Computed values

Task: estimate the rev-vdW-DF2 result for the reaction CHC* → CH* + C* on Al/Cu-terminated η2-CuAl(001) (axes b < c < a) (remark: not checked against measurements).
Answer: energy change of the surface reaction, each species adsorbed on its own 0.18 eV

Q: What does r2SCAN+rVV10//rev-vdW-DF2 give for the reaction CH2CH* → C2H2* + H* on Co/Si-terminated CoSi2(110) (remark: not checked against measurements)?
A: The energy change of the surface reaction, each species adsorbed on its own is -0.11 eV.

Task: estimate the RPBE//rev-vdW-DF2 result for the reaction SiH3Cl* → SiH3* + Cl* on Ni/Si-terminated NiSi(111) precovered with 1.9 acac per nm² (1.54 nm² cell, acac: acetylacetonate) (remark: not checked against measurements).
Answer: energy change of the surface reaction, each species adsorbed on its own -0.97 eV

Task: estimate the optB88-vdW//rev-vdW-DF2 result for the reaction Al(CH3CH(CH2)CH3)(Cp)* → Al(CH3CH(CH2)CH3)* + (Cp)* on Al-terminated Ni2Al3(10-11) (remark: this method puts whole depositions too far uphill).
Answer: energy change of the surface reaction, each species adsorbed on its own -0.98 eV

Task: estimate the r2SCAN on r2SCAN+rVV10 geometries result for the reaction Si-O + HCl → Si-Cl + H-O of one molecule with one Si-O bond in normal-density amorphous SiO2 generated by bond switching (single typical site: bond length 1.62 Å, Si under attack with 4 O neighbors, departing O with 2 Si neighbors and a bond angle of 127°) (remark: the same calculation in r2SCAN+rVV10 missed its lab check on reaction energies; the glass is a bond-switching model).
Answer: energy change on reaction, starting from the free gas and the gas-free glass (negative when favoured) 1.35 eV

Q: What does rev-vdW-DF2 give for CCHC(CC)CC* dissociation into CCHCCC* and C2* on the Al/Ru-terminated RuAl(110) surface (remark: not checked against measurements)?
A: The energy change of the surface reaction, each species adsorbed on its own is 0.30 eV.

Task: estimate the optB88-vdW//rev-vdW-DF2 result for the reaction MoOBr4* → MoBr4* + O* on Si-terminated Mo5Si3(110) (remark: this method puts whole depositions too far uphill).
Answer: energy change of the surface reaction, each species adsorbed on its own -0.41 eV

Task: estimate the r2SCAN+rVV10//rev-vdW-DF2 result for the reaction cyclo[CH(SiH2)CHCHCHCH]* → (Cp)* + SiH2* on Si-terminated HfSi(210) (axes b < c < a) (remark: not checked against measurements).
Answer: energy change of the surface reaction, each species adsorbed on its own -0.74 eV

Q: What does r2SCAN+rVV10//rev-vdW-DF2 give for CF3C(O)O(a) → CF2C(O)O(a) + F(a) on the Ir(100) facet (remark: not checked against measurements)?
A: The energy change of the surface reaction, each species adsorbed on its own is -0.25 eV.

Task: estimate the RPBE//rev-vdW-DF2 result for the reaction CH4* → CH3* + H* on Ru/Si-terminated CsCl-type RuSi(110) precovered with 8.2 CH3 per nm² (0.97 nm² cell) (remark: not checked against measurements; the surface itself rearranges; the layer rearranges into a higher form than its reference, and a lower one may exist).
Answer: energy change of the surface reaction, each species adsorbed on its own 2.22 eV

Q: What does RPBE//rev-vdW-DF2 give for Al(CH3)2Cl* + ZrF4* → Al(CH3)2ClF* + ZrF3* on the Al-terminated (110) surface of D0₂₃ ZrAl3 (remark: this method puts whole depositions too far uphill)?
A: The energy change of the surface reaction, each species adsorbed on its own is 0.18 eV.

Q: What does r2SCAN on r2SCAN+rVV10 geometries give for the reaction Si-Si + HCl → Si-Cl + H-Si of one molecule with one Si-Si bond in SiOₓ (amorphous, x = 1.75, cell formula Si40O70) (one bond selected for low TS energy, r = 2.35 Å, CN(attacked Si) = 3 O + 1 Si, CN(leaving Si) = 3 O + 1 Si, angles to the bond at the leaving atom 102°, 103° and 132°) (remark: the same calculation in r2SCAN+rVV10 missed its lab check on reaction energies; the glass is a bond-switching model)?
A: The energy change on reaction, starting from the free gas and the gas-free glass (negative when favoured) is 0.40 eV.

Q: What does r2SCAN+rVV10 give for the reaction La-O + HBr → La-Br + H-O of one molecule with one La-O bond in LaAlO3 (amorphous) (lowest value found among bonds of this type) (remark: this method missed its lab check on reaction energies; a learned potential made the glass; the search is unsure in glasses with a metal; the attacked bond doesn't fully break)?
A: The energy change on reaction, starting from the free gas and the gas-free glass (negative when favoured) is -1.29 eV.

Q: What does r2SCAN+rVV10 give for the reaction I* + H* → HI(g) (recombinative desorption) at an adatom and the nearest rest atom (Ge-I and Ge-H) on otherwise clean Ge(111)-2×2 with adatoms (1.66 nm² cell) (remark: not checked against measurements)?
A: The reaction energy to the separated products is 1.75 eV.

Task: estimate the r2SCAN+rVV10//rev-vdW-DF2 result for the reaction Al(Me-amd)(C2H5)* → Al(C2H5)* + Me-amd* on Al-terminated NiAl(100) (Me-amd: N,N'-dimethylacetamidinate) (remark: this method puts whole depositions too far uphill).
Answer: energy change of the surface reaction, each species adsorbed on its own -0.04 eV

Task: estimate the optB88-vdW//rev-vdW-DF2 result for the elementary step SiH3CH3* → SiH2CH3* + H* on CoSi(100) (Co/Si termination, PF3 precoverage 4.3 nm⁻²) (supercell area of 1.17 nm²) (remark: not checked against measurements).
Answer: energy change of the surface reaction, each species adsorbed on its own 0.18 eV

Q: What does r2SCAN+rVV10 give for the etch step PF3(g) → F (on 3 Y) + PF2 (on 1 O and 1 Y) (PF3 breaking its P-F bond) on bare (111) surface of cubic bixbyite Y2O3 (cell area 1.94 nm²) (remark: not checked against measurements)?
A: The relative energy of the product (separated reactants = 0) is -3.02 eV.

Q: What does rev-vdW-DF2 give for the reaction Ti(N(CH3)2)2(NH)Cl* → Ti(N(CH3)2)2(HCl)N* on N/Ti-terminated TiN(100) (remark: this method puts whole depositions too far uphill)?
A: The energy change of the surface reaction, each species adsorbed on its own is 2.62 eV.

Q: What does rev-vdW-DF2 give for the HCOOH* → HCO* + OH* step on acac-precovered Ru(10-15) (1.8 acac nm⁻²) (1.69 nm² cell, acac: acetylacetonate) (remark: not checked against measurements)?
A: The energy change of the surface reaction, each species adsorbed on its own is -0.91 eV.

Task: estimate the optB88-vdW//rev-vdW-DF2 result for the elementary step CH3CH2I* → C2H5* + I* on Cl-covered Rh(111) with 6.0 preadsorbed Cl atoms per nm² (supercell area of 1.01 nm²) (remark: not checked against measurements).
Answer: energy change of the surface reaction, each species adsorbed on its own -0.74 eV

Q: What does rev-vdW-DF2 give for BHBr2(a) → BBr2(a) + H(a) on the Mo(111) facet (remark: not checked against measurements)?
A: The energy change of the surface reaction, each species adsorbed on its own is 0.41 eV.

Q: What does r2SCAN+rVV10//rev-vdW-DF2 give for the surface reaction Ta(CH3)2(NH2)Cl2(a) → Ta(CH3)2(NH)Cl2(a) + H(a) on the N termination of ε-TaN(10-11) (remark: this method puts whole depositions too far uphill; a bond is so stretched that an adsorbate may be little more than its pieces)?
A: The energy change of the surface reaction, each species adsorbed on its own is -0.92 eV.

Q: What does rev-vdW-DF2//r2SCAN+rVV10 give for the etch step *AsH2 + *AsH → *As + AsH3(g) (AsH3 forming from AsH2 and a neighbouring AsH; once the site has reacted with 3 HCl) on clean GaAs(110) (cell area 1.35 nm²) (remark: not checked against measurements; other bonds change too; the initial surface may have a lower form)?
A: The reaction energy (to the separated products, at the best site found) is 0.46 eV.

Task: estimate the HSE06-D3(BJ)//r2SCAN+rVV10 with a CCSD(T) cluster correction result for the etch step (*C)2(*CH)CH + Cl(g) → (*C)2(*CH)C• + HCl(g) (Cl• taking H) on H-saturated diamond(100)-(2×1) dimer rows, one H per dimer atom (1.01 nm² supercell) (remark: not checked against measurements; without the halogen atom's spin-orbit coupling).
Answer: overall reaction energy, separated reactants to separated products 0.25 eV